Calculated properties

Calculations on a surface In atom (bonded to 4 O, and to Cl of the adsorbate; 0.8 Å below the adsorbate-free surface's top heavy atom) beside reacted TiCl4 (split into Cl3Ti (on In and O) and Cl (on In)) on In2O3(111) (bixbyite, clean surface) (surface concentration Γ = 0.56 nm⁻²) with HSE06 ΔSCF on r²SCAN+rVV10 geometries (remark: its lab check passed, but had no case like this; its calibration, in a metal, may not carry over; other products may be lower) yield an EB(In 3d5/2) (adsorbate-free surface E_vac = 0, calibrated to one experimental line) of 449.62 eV.